compound, symmetry, functional, ΔHf [eV atom⁻¹]
La4N2S, "C2/m, No. 12", r2SCAN meta-GGA, -1.51
Ba3Br5Cl, "C2/c, No. 15", r2SCAN+rVV10, -2.61
Pb2TiVO6, "I4mm, No. 107", r2SCAN+U, -2.31
Rb2Mg2BiSb, "P4mm, No. 99", r2SCAN+rVV10, -0.68
LiTlHgTe2, "C2/m, No. 12", r2SCAN+rVV10, -0.50
K2SrNiF6, "Pmmn, No. 59", r2SCAN+U, -3.13
Fr2OsO3, "P63/mmc, No. 194", r2SCAN+rVV10, -1.39
Sr2NiSn6, "Amm2, No. 38", r2SCAN meta-GGA, -0.40
Sc6ZnIn3, "P21/m, No. 11", r2SCAN meta-GGA, -0.42
Sr2RhPdAl4, "Amm2, No. 38", r2SCAN meta-GGA, -0.68
NaPu(PO4)2, "C2/m, No. 12", r2SCAN+U, -2.60
SrAuZn2Si, "Imm2, No. 44", r2SCAN meta-GGA, -0.43